Simulation summary

SiHCl3(ads) → SiHCl2(ads) + Cl(ads) on tetragonal WSi2(112) (Si termination, Si precoverage 14.5 nm⁻²) (slab area 1.24 × 10⁻¹⁴ cm² per cell) was studied in rev-vdW-DF2 (remark: the search may have missed a lower arrangement of the layer; the saddle is mainly another motion than the bond's breaking), where its transition-state Cl–Si bond length for the bond being broken equals 2.11 Å, its magnitude of the TS imaginary frequency with the slab atoms held fixed equals 88 cm⁻¹, its total net Bader charge of the adsorbed species in the TS geometry equals -0.26 e and its ΔZPE‡ (forward) equals -0.01 eV.

Within r2SCAN+rVV10, Mo_2/m-HfO2(-111) with 2.3 terminal OH/nm² and 2.3 bridging OH/nm² (most stable configuration found, no reaction with the surface) (remark: this method missed its lab check; the intact adatom is only metastable) is found to have an energy per atom to break the cluster up completely into isolated adatoms on the surface of 1.20 eV and a ΔE for detaching one adatom to infinite separation on the surface of 2.39 eV.

Within rev-vdW-DF2, Ru(CH3)Cp(CO)2 adsorbed on Ru(0001) precovered with 7.5 CO per nm² (1.59 nm² cell) is found to have an adsorbate net charge from Bader charge analysis of -0.51 e, a work function shift upon adsorption of -0.76 eV and a largest harmonic frequency of the adsorbed species of 3166 cm⁻¹.

a zero-bias junction of FE Hf0.5Zr0.5O2(001) (Pca2_1) with O-terminated RuO2(100) on both sides (8 cation planes thick, ordered alloy, rutile RuO2 strained to fit the film, abrupt single-domain model, polarization counted from cubic fluorite, with 1/2 O added and 1/2 H added for each outermost cation at its top interface, polarized away from the top interface) was studied in r2SCAN+rVV10 (remark: not checked against measurements; the film became distorted at an interface), where its polarization along the film normal for the mid-film structure at zero electric field, with respect to cubic fluorite equals 33.0 μC/cm², its out-of-plane strain εzz in the middle of the film (vs. bulk at the same in-plane lattice constants) equals 0.5 % and its mean out-of-plane polar shift between the cation and anion sublattices in the bulk equals 0.29 Å.

Within r2SCAN+rVV10, the band of the Hf-Cl stretch of Cl bonded to Hf (the higher in wavenumber of 2 such; one mode per cell) at the reacting site after the step Si-O-H* + HfCl4 → Si-O-HfCl3* + HCl (earlier: SiCl4 binds at O-H and loses Cl as HCl, then H2O replaces the grafted group's Cl with OH, releasing HCl (three times)) on alpha-cristobalite SiO2 (101) surface carrying 4.9 × 10¹⁴ single silanols/cm² (computational cell 1.6 nm² in area) (remark: not checked against measurements; the product may have lower forms; less sure, as it couples to atoms that were held) is found to have an out-of-plane IR intensity per cell of 40 km/mol.

Within rev-vdW-DF2, Si2H6* → SiH3SiH2* + H* on δ-Ni2Si(100) (b < a < c), Ni-terminated, 13.4 Si nm⁻² precoverage (slab area 1.05 × 10⁻¹⁴ cm² per cell) (remark: not checked against measurements; the surface itself rearranges) is found to have a reaction energy for separately adsorbed reactants and products of -1.39 eV.

Within HSE06 on r2SCAN+rVV10 geometries, layered hexagonal (held flat) Al0.75Sc0.25N with Mg on 2.08% of the cation sites and Si on 2.08% of the cation sites (stress-free, one quasi-random Al34Sc12SiMgN48 cell) (remark: this method missed its lab check) is found to have a calculated Eg (counting any defect levels) of 3.2 eV.

A Ni_Mg center in MgO [Fm-3m, #225] (charge +1, spin 1/2, about D4h symmetry, nucleus: O with 5 Mg at 2.09 to 2.11 Å and 1 Ni at 2.13 Å, 2.13 Å from the atom with the most spin, mean of 2 alike) was studied in r2SCAN on HSE06 geometries, where its ¹⁷O NQCC equals -2.25 MHz and its net unpaired spin inside the atomic Voronoi polyhedron equals 0.098 electrons.

An O atom (neighbours Ga at 1.80 Å (which has 4 O), Ga at 1.89 Å (4 O), Zn at 2.14 Å (5 O)) in In-Ga-Zn oxide (amorphous, 2:3:1 metal atomic ratio) (defect-free, melt-quenched sample 7, broadened by 1 eV, energy scale aligned to the experimental peak of ZnO) was studied in r2SCAN with half a core hole (remark: such values missed their lab check; a learned potential made the glass), where its photon energy at which the O K-edge absorption cross section first reaches 0.25 Mb equals 532.27 eV, its centre of gravity of the oxygen K-edge X-ray absorption spectrum over 528–548 eV equals 538.97 eV, its 1st peak energy in O K-XANES (of 3 peaks) equals 534.6 eV, its O K-edge absorption peak energy (2nd of 3 peaks) equals 537.5 eV and its O K-edge absorption peak energy (3rd of 3 peaks) equals 544.7 eV.

Within PBEsol ΔSCF on r2SCAN+rVV10 geometries, a surface Cu atom (bonded to 9 Cu, and to N of the adsorbate; 0.1 Å above the adsorbate-free surface's top heavy atom; one of 2 alike) beside the adsorbed product of the step N2H4 → NHNH2* + H* (N2H4 dissociates at a bond to H) on clean Cu(111) (adsorption density 1.14 nm⁻²) (remark: the product may have lower forms) is found to have a Cu 2p3/2 binding energy (referenced to the Fermi level, calibrated to one measured line) of 932.57 eV and a Cu 2p3/2 core-level shift with respect to the substrate line of -0.24 eV.

The reaction 1/2 S2(g) → S(surface) on initially bare TiN(100), after adsorbing 16.8 S per nm² (0.71 nm² cell) was studied in rev-vdW-DF2//r2SCAN+rVV10 (remark: not checked against measurements; a rebuilt layer, which a real surface needn't reach; the slab may be too thin), where its mean energy of reaction for building up this coverage from zero equals -0.79 eV and its coverage-averaged reaction energy, 11.2 nm⁻² → this coverage equals -0.25 eV.

Within DFT-r2SCAN, Cl trapped at a vacancy of Si in Ni3Si [Pm-3m] (Cl next to 12 Ni) (remark: not checked against measurements; the small cell strains the interstitial, raising its energy) is found to have a vacancy trapping energy of interstitial chlorine neglecting zero-point energy (positive when trapping is favorable) of 5.74 eV and an E_bind(Cl_i–vacancy) incl. ZPE (attraction positive) of 5.79 eV.

the third transition state for hydrolysis of the Si-N bond of SiF3-N(CH3)SiH3, a cluster model of SiCN, by water assisted by H3PO4 in aqueous solution (3 further explicit waters, etchant at 1 mol/L, associative path; at this point: Si-O forms) was studied in ωB97M-V/SMD//B3LYP-D4, where its Wiberg bond order between the central Si and the leaving N equals 0.48, its IAO atomic charge at the Si centre equals 1.98 e, its partial charge on the leaving nitrogen from intrinsic atomic orbital analysis equals -0.79 e and its Wiberg index of the developing Si···O bond equals 0.08.

A surface Rh atom (bonded to 9 Rh, and to C of the adsorbate; 0.1 Å above the adsorbate-free surface's top heavy atom; one of 2 alike) beside intact adsorbed Pt(MeCp)Me3 on clean Rh(111) (adsorption density 1.01 nm⁻²) was studied in PBEsol ΔSCF on r2SCAN+rVV10 geometries (remark: its lab check passed, but had no case like this; partly dissociated, with a bond stretched by over 18%), where its Rh 3d5/2 binding energy (referenced to the Fermi level, calibrated to one measured line) equals 306.89 eV and its Rh 3d5/2 core-level shift with respect to the substrate line equals -0.32 eV.

Within DFT (LDA), layered hexagonal AlN alloyed with Zn and Hf (16.7% and 16.7% of the cation sublattice, respectively), flat layers imposed (0% biaxial strain relative to the wurtzite phase's (0001) plane, one Al32Zn8Hf8N48 SQS cell) (remark: not checked against measurements) is found to have an a-axis length of 3.193 Å and a c of 4.553 Å.

Within RPBE at r2SCAN's lattice, H_i-P_Si in ZrSiO4 [I4_1/amd, #141] (charge -2, C1 symmetry, local vibrational mode: the highest of 2, mainly a stretch of P-H) (remark: the structure may be metastable in r2SCAN) is found to have a harmonic vibrational wavenumber of 2447 cm⁻¹.

Within r2SCAN+rVV10, a single Au adatom on bare rutile TiO2(110) (not reacted with the substrate) (remark: this method missed its lab check; depends on the slab's thickness) is found to have an adatom adsorption energy vs. free atom, sign chosen so that positive means bound of 1.04 eV.

the formation of CH3CH(CH3)O* and H* from CH3CH(CH3)OH* on the Ir(111) slab with Cp preadsorbed at a surface density of 1.9 nm⁻² (slab area 1.61 × 10⁻¹⁴ cm² per cell) was studied in harmonic transition-state theory on optB88-vdW//rev-vdW-DF2 (remark: the same calculation in rev-vdW-DF2 missed its lab check on clean surfaces' barriers; the layer has a lower arrangement that the search missed; any barrier to entering the layer is left out; may be too fast, as any rise to the separated fragments isn't counted), where its log10 of the probability of reaction per impinging gas molecule at 300 °C, provided the layer does not block it equals -1.7.

Within DFT (LDA), (Mg, W)-codoped GaN in the rocksalt structure (12.5% and 4.17% of cation sites, respectively) (fully relaxed Ga40Mg6W2N48 supercell, one special quasi-random structure) (remark: not checked against measurements) is found to have an a-axis length of 4.210 Å.

Within DFT (LDA), wurtzite-structure GaN containing 16.7 at.% lithium and 16.7 at.% tantalum relative to total cations (unstressed single-domain crystal, disorder represented by a single Ga32Li8Ta8N48 quasirandom cell) (remark: not checked against measurements; the gap is narrow, which makes responses unsure) is found to have a piezoelectric coefficient e31 of -0.41 C/m2, a piezoelectric coefficient e15 of -0.27 C/m2 and an effective thin-film piezoelectric coefficient e31,f of -1.13 C/m2.

Within DFT-r2SCAN, a Ga atom (bonded to 5 O; 3.52 Å from the defect) at interstitial H (charge -1; as H on metal; nearest metals Zn at 1.6 Å, Zn at 1.8 Å, Zn at 2.9 Å, In at 3.3 Å and Ga at 3.5 Å) in In-Ga-Zn oxide (amorphous, 1:2:1 metal atomic ratio) (remark: such values missed their lab check; a learned potential made the glass; usually not the lowest form at this charge; includes a lasting rearrangement of the glass) is found to have a C_Q(⁷¹Ga) of -16.2 MHz and a quadrupolar asymmetry of 0.68.

Within CCSD(T) with measured sublimation enthalpies and rev-vdW-DF2's formation energy of the solid, the reaction MoH2Cp2(g) + 2 SiH4(g) → MoSi2(s) + 10/3 CH3CCH(g) + 10/3 H2(g) is found to have a ΔrH(298 K) of 1.59 eV.

Within DFT-r2SCAN, a Zn atom (bonded to 3 O; to 4 O without the defect; 2.50 Å from the defect) at an O vacancy holding one H (charge +1; as H on metal; the missing O was bonded to 1 In and 3 Zn; nearest metals Zn at 1.8 Å, Zn at 2.0 Å, In at 2.4 Å, Zn at 2.5 Å and Zn at 3.0 Å) in a-In-Zn-O (cation ratio In:Zn = 1:3) (remark: not checked against measurements; a learned potential made the glass; without the cell's charged background, about 0.2 eV higher per unit of positive charge; with the core hole its sign may differ) is found to have a Zn 1s binding energy shift in the initial-state approximation, relative to the Zn mean in the pristine film of 1.20 eV and an initial-state Zn 1s core-level binding energy shift relative to the same atom in the defect-free structure of 0.96 eV.

Within PBEsol on HSE06 geometries, a Ni_Si center in zinc blende Si0.5Ge0.5 (an ordered alloy, charge -1, spin 1/2, about Cs symmetry, nucleus: Si with 4 Ge at 2.40 to 2.42 Å, 3.74 Å from the atom with the most spin, mean of 2 alike) (remark: not the lowest state that a search found; not HSE06's ground state; the isotropic part lacks core polarization) is found to have an A_iso(²⁹Si) of -15.0 MHz and a ²⁹Si dipolar hyperfine coupling T (A∥ = a_iso + 2T) of -2.10 MHz.